Computed values

orthorhombic Ca2Ga2O5 (space group Ima2), +1.2% uniaxial strain along [010]
functional: GGA-PBEsol
volume per atom: 12.1 Å3/atom